Computed values

wurtzite-derived Mg2N3Sb in Cmc21, orthorhombic, Si replacing Sb by r²SCAN with HSE06 band edges => emission width at 300 K (electron capture at charge 0) 0.49 eV
CaN2Ti(001) in Pmmn, orthorhombic, terminated by Ca over N by DFT-r2SCAN => tensile surface stress averaged over directions 2.3 N/m
Pd3Se8Ta2 in Pbam, orthorhombic, Pd vacancy defect, Wyckoff site 2a, x = 0, y = 0, z = 0 by r²SCAN with HSE06 band edges => transition level above valence band (+2/+1) 0.35 eV, transition level below conduction band (+2/+1) 0.88 eV, transition level above valence band (+1/0) 0.56 eV, transition level below conduction band (+1/0) 0.68 eV, transition level above valence band (0/-1) 0.70 eV, transition level below conduction band (0/-1) 0.54 eV
CaI4In in C2/m, monoclinic by r²SCAN+rVV10 => energy of formation -1.16 eV/atom
orthorhombic LaGaO3 in Pnma, N on O's site, site 8d at 0.23 0.54 0.73, in the growth that favours it most by r²SCAN with HSE06 band edges => formation energy with Fermi level at valence band top (charge +3) -1.58 eV, formation energy with Fermi level at valence band top (charge +2) -0.07 eV, formation energy with Fermi level at valence band top (charge 0) 2.73 eV, formation energy with Fermi level at valence band top (charge -1) 4.79 eV
cubic yttrium oxide, Ge replacing Y paired with an O vacancy defect by PBE0 (remark: some electrons of Ge_Y(-3) may be the host's own) => binding energy (positive if they attract) (Ge_Y(-3) + v_O(0) → Ge_Y–v_O(-3)) 1.86 eV
AsS4Sc6(001) in Cmcm, orthorhombic, terminated by half a layer of ScAs over Sc by DFT-r2SCAN => surface energy 1.11 J/m2
GeNb2Te4 in P21/c, F on Te's site, site 4e at 0.44 0.24 0.12, in the growth that favours it most by r²SCAN+rVV10 with HSE06 band edges => formation energy with Fermi level in mid gap 1.78 eV
Ca3Al2As4 in C2/c, Ca on Al's site, in the growth that favours it most by r²SCAN with HSE06 band edges => formation energy with Fermi level at valence band top (charge 0) 1.78 eV, formation energy with Fermi level at valence band top (charge -1) 1.80 eV
In2NiY6(10-10) in P-62m, hexagonal, terminated by Y over In by DFT-r2SCAN => outer atoms move out from slab middle (Y) -0.20 Å
AlGa7Sb8 in F-43m, cubic, native Ga interstitial, growth conditions giving the lowest defect formation energy by r²SCAN+rVV10 with HSE06 band edges (remark: further charges may be stable) => formation energy with Fermi level at valence band top (charge +1) 1.21 eV, formation energy with Fermi level at valence band top (charge 0) 2.13 eV
AgSe4Sn2Y(100) in P2/m, monoclinic, terminated by half a layer of YSn over 2 Se, from the bulk band edges by DFT-HSE06 => ionization energy 4.27 eV
NixMg1−xO (x = 0.875) in Fm-3m, cubic, randomly mixed alloy by r²SCAN+U => mean sizes of spin moments in atomic spheres (Ni) 1.66 μB
Cd2P4SiSn in I-4, tetragonal, Tm replacing Cd, 2c position, (x, y, z) = (0, 0.5, 0.25), growth chemical potentials minimizing the defect's E_form by r²SCAN with HSE06 band edges => formation energy with Fermi level in mid gap 1.53 eV
anti-bixbyite magnesium phosphide(110), terminated by Mg3P over 2 P, from the bulk band edges by DFT-r2SCAN => ionization energy 5.22 eV
BeCu2GeTe4(110) in I-4, tetragonal, terminated by CuGeTe2 over CuBeTe2 and, on the other side, terminated by CuBeTe2 over CuGeTe2 by r²SCAN+rVV10 => mean surface energy 0.60 J/m², mean tensile surface stress averaged over directions 0.5 N/m